DFT results

N2H4 adsorbed on Ir(211) precovered with 1.6 (EtCp) per nm², 1.82 nm² cell by r2SCAN+rVV10//rev-vdW-DF2 (remark: the same calculation in rev-vdW-DF2 missed its lab check on clean surfaces; the clean surface's cell may differ in width) => weakening of adsorption relative to the clean surface (positive if weaker) 0.46 eV
NH2NH(ads) on Rh(211) with an initial EtCp coverage of 1.7 per nm², surface cell area 1.78 nm² by optB88-vdW//rev-vdW-DF2 (remark: the same calculation in rev-vdW-DF2 missed its lab check on clean surfaces; the clean surface was searched harder than the layer; the clean surface's cell may differ in width) => weakening of adsorption relative to the clean surface (positive if weaker) 0.20 eV